DFT results

- CaY3 (space group P-6m2), Hf_Y (next to 12 Y), site fraction 1/27: PET-MAD-S 1.6 (machine-learned potential) energy of substitution 0.56 eV
- Zn2SSe (space group Pmc21), Al_Zn (site 3 of 4), site fraction 1/16: LDA (remark: doubtful: it includes the strain energy of another functional's geometry) energy of substitution 0.97 eV
- ZrSn3S4Se4 (space group C2/m), I_S (next to 2 Sn and 1 Zr), site fraction 1/8: LDA (remark: doubtful: it includes the strain energy of another functional's geometry) energy of substitution -0.37 eV
- Cu2HgSnS2Te2 (space group C2), Mg substituting for Cu, 1 in 8: LDA (remark: doubtful: it includes the strain energy of another functional's geometry) energy of substitution -1.42 eV
- L12-ordered CoPt3, Cr_Co, site fraction 1/8: r2SCAN (remark: doubtful: it includes the strain energy of another functional's geometry) energy of substitution -0.72 eV
- ScHf3Al8 (space group Cm), Tl_Al (site 2 of 4), site fraction 1/24: PBEsol energy of substitution 1.58 eV
- La2BiO2 (space group I4/mmm), Cl substituting for O, 1 in 10: r2SCAN energy of substitution 3.19 eV
- delafossite CuAlO2 (space group R-3m), Ga substituting for Al, 1 in 7: PET-OMat-S (machine-learned potential) energy of substitution 3.14 eV
- Cs2LiIrBr6 (space group P-3m1), Te_Br, site fraction 1/18: LDA (remark: doubtful: it includes the strain energy of another functional's geometry) energy of substitution 2.51 eV
- Hf4ZrC4 (space group I4/m), P substituting for C, 1 in 16: HSE06 (remark: doubtful: it includes the strain energy of another functional's geometry) energy of substitution 0.38 eV
- Sc8As4S3 (space group C2/m), Ti_Sc (next to 2 As and 3 S), site fraction 1/16: PBEsol energy of substitution 1.27 eV
- BaMg9Al3 (space group C2/m), Ag_Mg (10-fold site), site fraction 1/36: r2SCAN energy of substitution -0.51 eV
- LaMn2SiN (space group Cmcm), Fe_Mn, site fraction 1/12: r2SCAN (remark: not the ground state; doubtful: it includes the strain energy of another functional's geometry) energy of substitution 0.36 eV
- MgIn2GeN4 (space group I-42m), Zn_Mg, site fraction 1/4: MACE-MPA-0 (machine-learned potential) energy of substitution 1.62 eV
- In4P3As (space group Pmm2), S_As, site fraction 1/4: optPBE-vdW (remark: doubtful: it includes the strain energy of another functional's geometry) energy of substitution -0.21 eV
- Ba2In2O5 (space group Ima2), Ti substituting for In (4-fold site), 1 in 8: HSE06 (remark: doubtful: it includes the strain energy of another functional's geometry) energy of substitution -4.36 eV